DFT results

1. reaction Ti(N(CH3)2)2Cl* → Ti(N(CH3)2)Cl* + N(CH3)2* on N/Ti-terminated TiN(100): rev-vdW-DF2 Ti-N distance in the transition state (breaking bond) 3.41 Å, magnitude of the transition state's imaginary frequency (rigid slab) 148 cm-1, net Bader charge on the adsorbate in the transition state -0.58 e, zero-point correction to the forward barrier -0.04 eV